Calculated properties

transition-state theory on PBEsol gives the Bi monomer at an A step (square microfacet) on Pd(111) (remark: the same calculation in r2SCAN+rVV10 missed its lab check on barriers; the prefactor is assumed, and may be tenfold off) a rate per path of descending the step by exchange (25 °C) of 1.3e+07 s⁻¹, a rate per path of descending the step by exchange (100 °C) of 1.3e+08 s⁻¹, a rate per path of descending the step by exchange (250 °C) of 1.9e+09 s⁻¹ and a rate per path of descending the step by exchange (400 °C) of 8.5e+09 s⁻¹. transition-state theory on PBEsol gives a single Ir adatom at a close-packed step of Nb(110) (remark: the same calculation in r2SCAN+rVV10 missed its lab check on barriers; the adatom is metastable, as it's lower once it enters or rearranges the surface; the prefactor is assumed, and may be tenfold off) a rate per path of descending the step by exchange (25 °C) of 260000 s⁻¹, a rate per path of descending the step by exchange (100 °C) of 5.7e+06 s⁻¹, a rate per path of descending the step by exchange (250 °C) of 1.9e+08 s⁻¹ and a rate per path of descending the step by exchange (400 °C) of 1.3e+09 s⁻¹. transition-state theory on r2SCAN+rVV10 predicts that a single Al adatom at a B step (with a triangular microfacet), with Cu in every second site of its edge, of Al(111) (remark: this method missed its lab check on barriers; the added element's arrangement is assumed) has a rate per path of descending the step by exchange (25 °C) of 1.5e+08 s⁻¹, a rate per path of descending the step by exchange (100 °C) of 1.1e+09 s⁻¹, a rate per path of descending the step by exchange (250 °C) of 1.1e+10 s⁻¹ and a rate per path of descending the step by exchange (400 °C) of 3.9e+10 s⁻¹. transition-state theory on PBEsol with r2SCAN+rVV10's prefactor predicts that a single Rh adatom at a close-packed step of Pt(100) (remark: the same calculation in r2SCAN+rVV10 missed its lab check on barriers; functionals disagree on its spin; the prefactor is assumed, and may be tenfold off) has a rate per path of descending the step by exchange (25 °C) of 0.0082 s⁻¹, a rate per path of descending the step by exchange (100 °C) of 7.0 s⁻¹, a rate per path of descending the step by exchange (250 °C) of 15000 s⁻¹ and a rate per path of descending the step by exchange (400 °C) of 1.1e+06 s⁻¹. transition-state theory on PBEsol predicts that a single Al atom adsorbed at the B step edge (triangular microfacet) of Hf(0001) (remark: the same calculation in r2SCAN+rVV10 missed its lab check on barriers; the prefactor is assumed, and may be tenfold off; only a scale, as the barrier is under 3 kT) has a rate per path of descending the step by exchange (400 °C) of 3.5e+11 s⁻¹. transition-state theory on r2SCAN+rVV10 predicts that a single Sn adatom at a B step (with a triangular microfacet) of Au(111) (remark: this method missed its lab check on barriers; the prefactor is assumed, and may be tenfold off) has a rate per path of descending the step by exchange (25 °C) of 7.8e+10 s⁻¹. transition-state theory on PBEsol predicts that a single Fe atom adsorbed at the B step edge (triangular microfacet) of Ti(0001) (remark: the same calculation in r2SCAN+rVV10 missed its lab check on barriers; the adatom is metastable, as it's lower once it enters or rearranges the surface; functionals disagree on its spin; the prefactor is assumed, and may be tenfold off) has a rate per path of descending the step by exchange (25 °C) of 5.5e+08 s⁻¹, a rate per path of descending the step by exchange (100 °C) of 3.1e+09 s⁻¹, a rate per path of descending the step by exchange (250 °C) of 2.1e+10 s⁻¹ and a rate per path of descending the step by exchange (400 °C) of 6.3e+10 s⁻¹. transition-state theory on r2SCAN+rVV10 predicts that the Fe monomer at an A step (square microfacet) on Ir(111) (remark: this method missed its lab check on barriers; the prefactor is assumed, and may be tenfold off) has a rate per path of descending the step by exchange (25 °C) of 0.010 s⁻¹, a rate per path of descending the step by exchange (100 °C) of 8.1 s⁻¹, a rate per path of descending the step by exchange (250 °C) of 17000 s⁻¹ and a rate per path of descending the step by exchange (400 °C) of 1.2e+06 s⁻¹.